First-principles data

compound & case & functional & remark & V(r = 0.7 Å) [eV] & V(r = 0.8 Å) [eV] & V(r = 0.9 Å) [eV] & V(r = 1 Å) [eV] & V(r = 1.4 Å) [eV] & V(r = 2 Å) [eV] \\
\hline
pair of neutral Fe and Ni atoms in vacuum & lowest electronic state found, relative to the separated-atom limit & scalar-relativistic MP2 & not checked against measurements & 326.1 & 188.2 & 109.6 & 63.17 & 6.791 & -0.738 \\